Calculated properties

compound; symmetry; system; method; result; observed
Bi4O7; P-1; -; r2SCAN+rVV10; net magnetic moment μ 0.0 Bohr magnetons per atom; -
rhombohedral Na₂GeTeO₆; R3; -; HSE06; E_f -1.6 eV/atom; -
trigonal Rb₂PdCl₆ (rubidium hexachloropalladate(IV)); P3̄m1; -; r2SCAN+rVV10; net magnetic moment μ 0.0 Bohr magnetons per atom; -
orthorhombic Ba₂Ge₂TeO₉; I222; -; r2SCAN, of the electrons alone, at long wavelengths; "refractive index (RI) 1.902; birefringence Δn 0.031"; -
TcRh2; P63/mmc; -; PBEsol; intrinsic resistivity at 300 K 10 μΩ-cm; -
Zr3Sn; Cmcm; -; r2SCAN; decomposition energy (negative if stable) 25 meV atom⁻¹; -
monoclinic Rb₂NbVO₆; P2₁/m; -; r2SCAN; net magnetic moment μ 0.0 Bohr magnetons per atom; -
rhombohedral Hg₂AuSbF₆; R3̄; -; r2SCAN; volume 16 Å^3/atom; -
hexagonal CaLuNi₂P₂; P6₃/mmc; -; r2SCAN; "theoretical density 6.48 g/cc; decomposition energy (negative if stable) -9 meV atom⁻¹; cohesive energy of the solid 4.92 eV/atom; density of states at the Fermi energy 0.32 per eV per atom"; -
tetragonal Y₂Sc₂Pb₂C; I4/mmm; species: O2; r2SCAN; "energy release (−ΔE) on reactive uptake of O₂ 10.91 eV per molecule; first-step O₂ uptake by mass 6.9 %"; -
orthorhombic CsSn₂F₅; Fmm2; -; HSE06; calculated energy gap 4.5 eV; -
monoclinic NaOH (caustic soda); Cm; -; G0W0@r2SCAN; "min. E_g^dir (G0W0, r2SCAN start) 7.31 eV; minimum direct gap minus fundamental gap from G0W0 on top of r2SCAN 0.06 eV"; -
rhombohedral lanthanum nickel manganese oxide; -; -; r2SCAN+U; net magnetic moment μ 0.5 Bohr magnetons per atom; La2NiMnO6 (double perovskite, P21/c): saturation moment per atom 0.496 μB (ceramic, low temperature)
cubic ZnSc₂S₄; Fd3̄m; -; r2SCAN, averaged at 300 K; average effective mass of holes 0.79 m0; -
monoclinic K₂S₂O₅; P2₁/m; -; HSE06; calculated direct gap E_g^dir 4.80 eV; -
monoclinic YH₂Se₂Br; P2₁/m; -; rev-vdW-DF2; "theoretical density 4.28 g/cc; decomposition energy (negative if stable) 60 meV atom⁻¹"; -
tetragonal SrLaIrN₂; I4mm; -; r2SCAN; "largest atom-resolved magnetic moment 0.54 μB; saturation magnetic polarisation J_s 0.00 T; magnitude of the spin polarization at the Fermi level 0.0 %; E(lowest non-FM order) − E(FM) -78 meV per magnetic atom"; -
NaSnTeI; P4/nmm; -; r2SCAN+rVV10; volume 33 Å^3/atom; -
tetragonal Au₄Cd; I4/m; -; r2SCAN; "theoretical density 16.67 g/cc; decomposition energy (negative if stable) 1 meV atom⁻¹; cohesive energy of the solid 3.08 eV/atom; density of states at the Fermi energy 0.27 per eV per atom"; -
Zr5Ge3B; C2/m; -; r2SCAN; "theoretical density 6.79 g/cc; decomposition energy (negative if stable) 171 meV atom⁻¹; cohesive energy of the solid 5.89 eV/atom; density of states at the Fermi energy 0.58 per eV per atom"; -
tetragonal Li₂Sr₃SnSb₄; I4̄2d; -; r2SCAN; net magnetic moment μ 0.0 Bohr magnetons per atom; -
monoclinic Hg₃SO₄; C2; -; r2SCAN+rVV10; volume 18 Å^3/atom; -
hexagonal LuTaN₂; P6̄m2; -; r2SCAN; net magnetic moment μ 0.0 Bohr magnetons per atom; -
rhombohedral TlOBr; R3̄m; -; r2SCAN+rVV10; E_f -0.7 eV/atom; -